Simulation summary

formula & symmetry & case & method & remark & result \\
\hline
Ga$_2$InTeSe$_2$ & Cm & sheet, 2-layer & r2SCAN+D3(BJ) & - & direction-averaged hole mass m$_h$ (harmonic mean) 0.296 m0 \\
ZnCdSiGeAs$_4$ & I$\bar{4}$ & - & HSEsol & - & direction-averaged hole mass m$_h$ (harmonic mean) 0.167 m0; alloy formation enthalpy from the I$\bar{4}$ parent compounds CdZnSi$_2$As$_4$ and CdZnGe$_2$As$_4$ 1.906 meV/atom \\
CrPO$_5$ & P4/n & - & rVV10 & doubtful & direction-averaged hole mass m$_h$ (harmonic mean) 4.375 m0 \\
CaBiBS4 & C2/m & - & rVV10 & - & direction-averaged hole mass m$_h$ (harmonic mean) 0.626 m0 \\
Cd$_4$ZnSe$_4$S & I$\bar{4}$ & - & DFT (PBEsol) & - & direction-averaged hole mass m$_h$ (harmonic mean) 0.173 m0; 50th-percentile optical transition energy 4.713 eV; alloy formation enthalpy from the I$\bar{4}$ parent compounds ZnCd$_4$Se$_5$ and ZnCd$_4$S$_5$ 2.524 meV/atom \\
BiSrF$_5$ & C2/c & - & DFT (PBEsol) & - & direction-averaged hole mass m$_h$ (harmonic mean) 2.159 m0 \\
SnHfGe$_2$O$_8$ & Cmmm & - & r2SCAN+rVV10 & - & direction-averaged hole mass m$_h$ (harmonic mean) 1.541 m0 \\
Re$_2$SSe$_2$Te & P$\bar{1}$ & - & LAK & - & direction-averaged hole mass m$_h$ (harmonic mean) 0.922 m0 \\